Calculated properties

With SevenNet-0+D3(BJ) (machine-learned potential), we obtain for argyrodite Li<sub>6</sub>PO<sub>5</sub>Br an E<sub>f</sub> of -2.28 eV atom⁻¹.

Calculations on trigonal BaZnO<sub>2</sub> (P3<sub>1</sub>21) with r²SCAN+D3(BJ) yield an E<sub>f</sub> of -2.29 eV atom⁻¹.

Calculations on BaSr3Mg2P4 (Cm) with DFT-LDA (remark: doubtful: it includes the strain energy of another functional's geometry) yield an E<sub>f</sub> of -1.06 eV atom⁻¹.

With DFT (PBEsol), we obtain for HfVPd2Si4 (P4/mmm) an E<sub>f</sub> of -0.52 eV atom⁻¹.